First-principles data

We ran PBEsol0 on Cu1 La1 O1 S1 (space group R3m, no. 160) and found that its computed energy band gap is 3.86 eV. When Cu1 La1 O1 S1 (tetragonal, P4/nmm) is measured, the band gap is 3.14 eV (direct).
We ran PBEsol on Al4 As1 Ga2 P5 (space group P1, no. 1) and found that its computed energy band gap is 1.57 eV.